{"compound": "hydrolysis of the Si–Ge bond in the SiGe cluster model Si(GeH3)(OH)2-GeH3 by H2O in aqueous solution", "system": "6 further explicit waters, in pure water, an alternative to the lowest path found, direct path with no adduct", "method": "ωB97M-V/C-PCM//B3LYP-D4", "remark": "this method missed its lab check; ωB97M-V's barriers for Ge and SiGe are far above those from measured etch rates", "Gibbs free energy of activation ΔG‡ at 25 °C for the greatest climb from the reactants or any previously reached minimum [kJ/mol]": 79.5}
{"compound": "the aqueous cleavage of the Si-H bond of SiH(SiH3)2-H (a cluster model of silicon) by HF", "system": "1 further explicit water, etchant at 1 mol/L, direct path with no adduct", "method": "ωB97M-V/SMD//B3LYP-D4", "remark": "this method missed its lab check", "Gibbs free energy of activation ΔG‡ at 25 °C for the greatest climb from the reactants or any previously reached minimum [kJ/mol]": 146.5, "log10 of the Eyring rate constant per bond (s⁻¹) at 25 °C and 1 M etchant": -12.9, "base-10 logarithm of the second-order rate constant per bond in L/(mol·s) from the Eyring equation at 25 °C and infinite dilution": -12.9}
{"compound": "splitting in aqueous solution, by the F⁻ anion with the NH4⁺ cation, of the Si–N bond in the Si(NHSiH3)2(NH2)-NHSiH3 cluster used to model silicon nitride", "system": "3 further explicit waters, etchant at 1 mol/L, its parts already together, associative path", "method": "ωB97M-V/SMD//B3LYP-D4", "remark": "this method missed its lab check; the change with temperature is unreliable; probably overstates the barrier, as another protonated group would leave first; ωB97M-V's Si-N barriers are far below those from measured etch rates", "Gibbs free energy of activation ΔG‡ at 80 °C for the greatest climb from the reactants or any previously reached minimum [kJ/mol]": 58.8, "log10 k (Eyring, per bond, k in s⁻¹, 80 °C, 1 M preassociated etchant)": 4.2}
{"compound": "initially unpassivated TiN(100) with iodine adsorbed to an areal density of 11.2 atoms/nm²", "system": "removal of one surface atom as TiI3(g), 0.71 nm² cell", "method": "rev-vdW-DF2//r2SCAN+rVV10", "remark": "not checked against measurements; a rebuilt layer, which a real surface needn't reach; an upper bound", "removal energy at the easiest site found, with any ligands taken from the surface [eV]": 2.08}
{"compound": "bare Ni(111)", "system": "ordered monolayer of the carboxylic acid C11H5F17O2 (R-COOH → RCOO* + ½ H2, R = 1H,1H,2H,2H-perfluorodecyl), 2.4 molecules per nm², 1 per cell", "method": "rev-vdW-DF2", "remark": "this kind of calculation missed its lab check; such changes were mostly too negative", "work function shift ΔΦ on coating [eV]": 0.35}
{"compound": "4H-SiC", "space_group": "P63mc", "system": "Ga on Si's site next to Sc on Si's site, 4H polytype, charge -1, spin 1/2, on the hexagonal site of Si and the quasi-cubic site of Si, about Cs symmetry, nucleus: C with 4 Si at 1.87 to 1.90 Å, 2.82 Å from the atom with the most spin, mean of 2 alike", "method": "DD-PBE0 on HSE06 geometries", "¹³C Fermi contact term a [MHz]": 11.6, "b(¹³C) (where A∥ = a + 2b) [MHz]": 6.28, "atomic spin population (Voronoi partitioning) [electrons]": 0.055}
{"compound": "intermediate of the gas-phase ligand exchange Ru(MeCp)2 + AlCl3 → Ru(MeCp)Cl + Al(MeCp)Cl2", "system": "singlet, with both the old and the new bonds", "method": "r2SCAN-D4//ωB97X-D3(BJ)", "remark": "not checked against measurements", "enthalpy change from the free reactants at 298 K [kJ/mol]": 57.0}
{"compound": "adsorbed NH on Al/Cu-terminated η2-CuAl(001), axes b < c < a", "system": "1.23 nm² cell", "method": "optB88-vdW//rev-vdW-DF2", "remark": "not checked against measurements; the surface itself rearranges; may be far too high, as forms that rebuild the surface were set aside", "integral formation energy per adsorbate at 10.6 nm⁻², NH3(g)/H2(g) references [eV]": -0.77}
{"compound": "clean AlN(10-10)", "system": "N atom (in C6H16NSi; bonded to 2 C and Si, and to Al of the surface) of reacted SiH3(NiPr2) (split into C6H16NSi (on Al and N) and H (on Al)), coverage 1.08 per nm²", "method": "r2SCAN on r2SCAN+rVV10 geometries", "remark": "other products may be lower", "initial-state Bader charge of N (no core hole) [e]": -1.50, "net Bader charge of the core-ionized nitrogen atom, core-hole charge included [e]": -1.33, "number of electrons gained by the adsorbate on core-hole formation from Bader analysis, which overestimates the charge transfer": 0.19}
{"compound": "amorphous indium-gallium oxide (1:5 In:Ga)", "system": "O atom (bonded to 3 Ga; 2.82 Å from the defect) at an O vacancy (charge +2; the missing O was bonded to 3 Ga; nearest metals Ga at 2.0 Å, Ga at 2.0 Å, Ga at 2.3 Å, Ga at 2.8 Å and Ga at 3.0 Å)", "method": "r2SCAN meta-GGA", "remark": "such values missed their lab check; a learned potential made the glass", "oxygen-17 quadrupolar coupling C_Q [MHz]": 4.70, "quadrupolar asymmetry parameter ηQ": 0.65}
{"compound": "Ta2AlC", "space_group": "P63/mmc", "system": "interstitial Zn", "method": "optB86b-vdW on r2SCAN geometries", "remark": "not checked against measurements", "solution energy of Zn relative to bulk Zn [eV]": 1.42}
{"compound": "gas-phase dissociative ionization e⁻ + Cr(CO)4(SMe2) → Cr(CO)3(SMe2)⁺ + CO + 2 e⁻", "method": "ωB97M-V//ωB97X-D3(BJ)", "remark": "not checked against measurements; far from the other functionals; a ground state's spin is unsure", "thermochemical onset at 0 K [eV]": 7.07}
{"compound": "zincite (ZnO)", "system": "rhodium-for-zinc substitution, charge +2, spin 1/2, about Cs symmetry, nucleus: O with 4 Zn at 1.94 to 1.98 Å, 4.95 Å from the atom with the most spin, mean of 2 alike", "method": "HSE06 hybrid DFT", "isotropic hyperfine interaction with the oxygen-17 nucleus [MHz]": -3.05, "¹⁷O dipolar hyperfine coupling T (A∥ = a_iso + 2T) [MHz]": -1.35, "quadrupolar coupling constant χ of oxygen-17 [MHz]": -0.46, "electric field gradient asymmetry parameter": 0.10, "atomic spin population (Voronoi partitioning) [electrons]": 0.007, "p-orbital spin population in the atom's PAW sphere [electrons]": 0.007}
{"compound": "rhodium interstitial in amorphous As2Se3", "system": "charge +1, mean over cells", "method": "r2SCAN meta-GGA", "remark": "a learned potential made the glass; the guest binds to a flaw of the glass in some cells", "QTAIM charge of Rh at the start of migration [e]": 0.18, "N↑ − N↓ in the initial state of migration [μB]": 0.0, "d_min(Rh–X), X = any atom, migration initial state [Å]": 2.40, "E_strain of the glass (initial state of migration) [eV]": 2.19}
{"compound": "ferroelectric LiNbO3", "space_group": "R3c", "system": "rhenium-for-niobium substitution", "method": "HSE06 hybrid DFT", "remark": "spin-orbit coupling matters here, and is left out; less sure for a partly filled d or f shell; a charge may not be stable; the host's gap is unsure", "(0/1+) defect level above the top of the valence band [eV]": 3.27, "donor ionization energy (0/1+) [eV]": 1.86, "acceptor ionization energy (1−/0) [eV]": 3.45, "(1−/0) defect level below the bottom of the conduction band [eV]": 1.68}
{"compound": "amorphous phase of In-Ga-Zn-O with 2:3:1 cation stoichiometry", "system": "O atom (bonded to 1 In and 2 Ga; to 2 In and 1 Ga without the defect; 3.81 Å from the defect) at an O vacancy (charge +2; the missing O was bonded to 1 In, 2 Ga and 1 Zn; nearest metals Zn at 2.2 Å, Ga at 2.3 Å, Ga at 2.3 Å, In at 2.5 Å and Ga at 3.3 Å)", "method": "r2SCAN meta-GGA", "remark": "not checked against measurements; a learned potential made the glass; includes a lasting rearrangement of the glass; without the cell's charged background, about 0.2 eV higher per unit of positive charge; with the core hole its sign may differ", "O 1s BE shift (initial state only) vs. mean O BE of the defect-free film [eV]": -0.17, "O 1s binding energy shift in the initial-state approximation, relative to the same atom without the defect [eV]": 0.33}
{"compound": "surface dissociation step HfI2* + * → HfI* + I* on Hf/N-terminated HfN(100)", "method": "harmonic transition-state theory on r2SCAN+rVV10//rev-vdW-DF2", "remark": "the same calculation in rev-vdW-DF2 missed its lab check on barriers; the saddle has no imaginary mode on a rigid slab", "log10(kf/s⁻¹) at 200 °C": 5.0, "log10(kf/s⁻¹) at 300 °C": 6.3, "log10(kf/s⁻¹) at 400 °C": 7.3, "log10 kb (s⁻¹ per site, unit coverages) at 300 °C": 10.7}
{"compound": "Si(OH)3-NH2 + HF reaction in water (Si–N bond breaking, silicon nitride cluster model)", "system": "no further explicit waters, etchant at 1 mol/L, associative path", "method": "ωB97M-V/SMD//B3LYP-D4", "remark": "this method missed its lab check", "relative electronic energy of the pre-reactive complex (separated reactants set to zero) [kJ/mol]": -38.5, "electronic energy of TS1 (Si–F bond formation) relative to the isolated reactants [kJ/mol]": -33.0, "electronic energy of the adduct intermediate relative to the separated reactants [kJ/mol]": -133.5, "electronic energy of the second transition state (Si–N bond breaking) with respect to the isolated reactants [kJ/mol]": -94.4, "electronic energy of the post-reaction complex with respect to the separated reactants [kJ/mol]": -108.9}
{"compound": "Ta2N", "space_group": "P-3m1", "system": "free-standing 0.47 nm thick (01-11) film, 6 atomic layers, both faces Ta-terminated and cut 0.18 Å above the next N layer", "method": "r2SCAN meta-GGA", "remark": "this method missed its lab check on elements' work functions", "work function Φ [eV]": 3.67}
{"compound": "(101) face of alpha-cristobalite (SiO2) bearing 4.9 NH2 groups per square nanometer", "system": "reacted HCl (split into Cl (with no bond to the surface) and H (on N)), coverage 0.61 per nm²", "method": "r2SCAN on r2SCAN+rVV10 geometries", "remark": "one of several forms of this termination; the surface is metastable, as it has a lower form; other products may be lower", "adsorption-induced vacuum level shift ΔE_vac (relative to the surface without adsorbate) [eV]": 1.01}
{"compound": "(2×2)-O_hcp/Ru(0001) at θ_O = 0.25", "system": "C atom (bonded to 3 H and C; one of 2 alike) of intact adsorbed HNEt2, coverage 0.99 per nm²", "method": "PBEsol ΔSCF on r2SCAN+rVV10 geometries", "remark": "not checked against measurements; the hole is probably overscreened in this small cell", "core-level C 1s binding-energy shift (relative to C bonded to 3 H and C in gaseous HNEt2, after adding the adsorbate-free surface's work function) [eV]": -0.72}
{"compound": "Ge-doped InSb (F-43m, 9.0×10²⁰ cm⁻³, 6.25% of Sb sites substituted)", "system": "periodic array of neutral dopants, at the undoped r2SCAN+rVV10 lattice, no spin-orbit coupling", "method": "LAK on r2SCAN geometries", "remark": "not checked against measurements", "number of free holes per dopant atom": 1}
{"compound": "surface reaction SiH4* + Br* ⟶ SiH3* + HBr* over Si-terminated NbSi2(10-12) with 6.5 nm⁻² of preadsorbed Br", "system": "1.53 nm² cell", "method": "r2SCAN+rVV10//rev-vdW-DF2", "remark": "the same calculation in rev-vdW-DF2 missed its lab check on clean surfaces' barriers; the surface itself rearranges; the barrier may be too high, as the path starts above the reactants' lowest state; the layer rearranges into a higher form than its reference, and a lower one may exist", "activation energy relative to the separately adsorbed reactants [eV]": 2.13, "reverse activation energy relative to the separately adsorbed products [eV]": 1.67}
{"compound": "CH adsorbed on Al/Co-terminated CoAl(110) precovered with 7.7 Al(CH3) per nm²", "system": "0.91 nm² cell", "method": "RPBE//rev-vdW-DF2", "remark": "the same calculation in rev-vdW-DF2 missed its lab check on clean surfaces; may include the slab's own magnetism", "formation energy ΔEf with respect to gaseous CH4 and H2 [eV]": 2.02, "E_ads − E_ads(clean surface), positive if weaker [eV]": 0.77}